DFT results

crystal; space group; system; method; result
Fe3Pt13; Amm2; neutral Fe vacancy (next to 3 Fe and 9 Pt), 32-atom cell; r2SCAN meta-GGA; "mean density of states in a window of roughly ±0.4 eV centred on EF 0.911 states/eV per atom; near-EF spin polarization -17.99 %; total spin magnetic moment of the cell 25.85 μB; largest local magnetic moment (spin contribution) 3.468 μB"
Ta3AsP2; P-6m2; (11-20) slab, slab thickness = 9.9 Å; MACE-MPA-0 (machine-learned potential); surface energy per unit area 1.9 J/m2
Sn2SbTeSe3; C2; -; SevenNet-0 (machine-learned potential); mean atomic volume 31 Å³/atom
SrCaSe3S; Aem2; -; SevenNet-l3i5 (machine-learned potential); formation enthalpy -1.3 eV per atom